Calculated properties

Crystal & Space group & System & Method & Remark & Result & observed \\
\hline
Pb2CdSnS4 & R-3m & keeping the Pb2CdSnSe4 lattice & GGA-PBEsol & - & elastic modulus C11 50.43 GPa; elastic modulus C12 43.93 GPa; elastic modulus C13 24.64 GPa; elastic modulus C33 68.95 GPa; elastic modulus C44 3.99 GPa & - \\
Ir7Ge3Si & P-6m2 & - & MACE-MPA-0 (machine-learned potential) & - & elastic modulus C11 315.1 GPa; elastic modulus C12 325.5 GPa; elastic modulus C13 216.8 GPa; elastic modulus C33 270.9 GPa; elastic modulus C44 -41.08 GPa & - \\
face-centered tetragonal In & - & - & GGA-PBEsol & doubtful: the cell's symmetry or starting geometry may have kept it from a lower structure & elastic modulus C11 55.36 GPa; elastic modulus C12 40.20 GPa; elastic modulus C13 44.60 GPa; elastic modulus C33 50.10 GPa; elastic modulus C44 11.91 GPa & C11 44.5 GPa (single crystal, 293 K), C12 40.06 GPa (bct, single crystal, 300 K), C13 41 GPa (tetragonal, In type), C33 45.2 GPa (body-centered tetragonal, single crystal, 298 K, adiabatic), C44 6.6 GPa (tetragonal) \\
Pb4Hg2Se5Te & P-3m1 & - & PET-OMat-S (machine-learned potential) & - & elastic modulus C11 48.56 GPa; elastic modulus C12 52.24 GPa; elastic modulus C13 35.34 GPa; elastic modulus C33 64.62 GPa; elastic modulus C44 -12.73 GPa & - \\
ZnSnBi2 & Fm-3m & - & MACE-MPA-0 (machine-learned potential) & - & elastic modulus C11 46.63 GPa; elastic modulus C12 53.94 GPa; elastic modulus C44 -1.57 GPa & - \\
Fe4Pt4Ni & I4/mmm & - & SevenNet-0 (machine-learned potential) & - & elastic modulus C11 192.0 GPa; elastic modulus C12 105.7 GPa; elastic modulus C13 125.8 GPa; elastic modulus C33 186.1 GPa; elastic modulus C44 54.07 GPa & - \\
NaBrF & I4/mmm & - & SevenNet-0 (machine-learned potential) & - & elastic modulus C11 47.74 GPa; elastic modulus C12 8.51 GPa; elastic modulus C13 16.00 GPa; elastic modulus C33 63.59 GPa; elastic modulus C44 -4.74 GPa & - \\
InAl2C & P63/mmc & - & MACE-MPA-0 (machine-learned potential) & - & elastic modulus C11 173.0 GPa; elastic modulus C12 60.93 GPa; elastic modulus C13 18.37 GPa; elastic modulus C33 116.1 GPa; elastic modulus C44 -8.47 GPa & - \\